First-principles data

| Compound | Symmetry | System | Method | Remark | Result |
|---|---|---|---|---|---|
| Ir4 on F-terminated α-Al2O3(0001) (bridging F density 15.3 nm⁻²) | - | unreacted with the surface | rev-vdW-DF2 | the same calculation in r2SCAN+rVV10 missed its lab check | E_upright/heaped − E_flat -0.06 eV |
| (101) face of alpha-cristobalite SiO2 carrying 4.9 hydroxyls per square nanometre as single silanols | - | S atom (in C8H19MoN2S; bonded to H and Mo; accepting an H bond from O) of the adsorbed product of the step O-Mo(NtBu)2(NMe2)* + H2S → O-Mo(NtBu)2(SH)* + HNMe2 (earlier: Mo(NtBu)2(NMe2)2 binds at O-H and loses NMe2 as HNMe2), coverage 0.61 per nm² | PBEsol ΔSCF on r2SCAN+rVV10 geometries | its lab check passed, but had no case like this; the product may have lower forms | S 2p3/2 binding energy (referenced to the vacuum level of the adsorbate-free surface, calibrated to one measured line) 168.17 eV |
| hafnium carbide | Fm-3m | Ta diffusing by the vacancy mechanism, on Hf's site, paired with a vacancy of Hf | optB86b-vdW on r2SCAN geometries | not checked against measurements; activation energies built on it missed their lab check | 3D migration barrier 6.32 eV; highest saddle-point energy for solute jumps, relative to the most stable solute–vacancy pair 6.32 eV |
| Al2O3 on (001)-oriented Si | - | Si atom (bonded to 2 O at 1.70 to 1.80 Å and 2 Si at 2.41 to 2.44 Å; 0.0 Å from the defect's centre; 0.1 Å into the Si from the interface) at a Si dangling bond (backed by two Si and one O) (charge +1; 0.1 Å into the Si from the interface) in a stack | HSE06 | one small model of the interface | net charge on Si from ground-state IAO population analysis 0.97 e |